Compound  Symmetry  System  Theory  Result
(1 0 0) ZrVP surface  Pnma, #62  6.6 Å thick layer  PBEsol  mean distance to the nearest neighbour 2.473 Å; distance between the film's outermost nuclei 6.168 Å; shortest distance between two atoms 2.372 Å
(0 1 0) PtNiSi₂ surface  Pmc2₁, #26  17.2 Å thick layer  LDA  mean distance to the nearest neighbour 2.302 Å; distance between the film's outermost nuclei 15.94 Å; shortest distance between two atoms 2.247 Å
SrNi2As2  I4/mmm  (101) surface, 11.6 Å film  PBE  mean distance to the nearest neighbour 2.492 Å; distance between the film's outermost nuclei 10.75 Å; shortest distance between two atoms 2.294 Å
(101̄0) alpha-NaFeO2-type KBiS₂ surface  -  6.0 Å thick layer  r2SCAN  mean distance to the nearest neighbour 2.715 Å; distance between the film's outermost nuclei 6.067 Å; shortest distance between two atoms 2.446 Å
(0 1 0) ZrTiN₂ surface  C2/m, #12  4.7 Å thick layer  PBEsol  mean distance to the nearest neighbour 2.101 Å; distance between the film's outermost nuclei 3.019 Å; shortest distance between two atoms 2.022 Å
ZrPtSi  F-43m  (110) surface, 10.7 Å film  PBEsol  mean distance to the nearest neighbour 2.548 Å; distance between the film's outermost nuclei 8.723 Å; shortest distance between two atoms 2.439 Å
FeB-type TiSi  Pnma  (100) surface, 16.3 Å film  PBE  mean distance to the nearest neighbour 2.472 Å; distance between the film's outermost nuclei 14.69 Å; shortest distance between two atoms 2.381 Å
Hf₄ZrS₁₀  C2/m, #12  two-dimensional crystal, 2-layer stack  PBE+D3(BJ)  mean distance to the nearest neighbour 2.538 Å; height between the outermost atoms 8.701 Å; mean spacing of the layers 5.778 Å
(0 0 1) Ti₂SnGeO₈ surface  Immm, #71  9.8 Å thick layer  PBEsol  mean distance to the nearest neighbour 1.889 Å; distance between the film's outermost nuclei 8.956 Å; shortest distance between two atoms 1.815 Å
(1 1 0) AuInSn₂ surface  P4/mmm, #123  7.3 Å thick layer  PBEsol  mean distance to the nearest neighbour 2.991 Å; distance between the film's outermost nuclei 5.023 Å; shortest distance between two atoms 2.869 Å
(1 0 0) Li₇Sn₂ surface  Cmmm, #65  9.7 Å thick layer  PBEsol  mean distance to the nearest neighbour 2.701 Å; distance between the film's outermost nuclei 8.420 Å; shortest distance between two atoms 2.623 Å
(1 1 0) rocksalt CaTe surface  -  4.5 Å thick layer  PBEsol  mean distance to the nearest neighbour 2.991 Å; distance between the film's outermost nuclei 2.571 Å; shortest distance between two atoms 2.991 Å